First-principles data

| formula | case | theory | remark | Bader charge of O (ground state) [e] | Bader charge of O (with the core hole, counting its charge) [e] |
|---|---|---|---|---|---|
| amorphous HfO2 with 6.7 F per nm² | surface O atom (bonded to 3 Hf, and to Al of the adsorbate; 3.1 Å below the adsorbate-free surface's top heavy atom) beside intact adsorbed AlMe2Cl, coverage 0.84 per nm² | r2SCAN on r2SCAN+rVV10 geometries | one small patch, and a learned potential made the glass; the surface is metastable, as it has a lower form | -1.48 | -0.90 |